First-principles data

1. wurtzite AlN with Mg on 16.7% of the cation sites and Zr on 16.7% of the cation sites, stress-free, one quasi-random Al32Mg8Zr8N48 cell: DFT-PBEsol longitudinal wave velocity along the c axis at constant electric displacement 8.38 km s⁻¹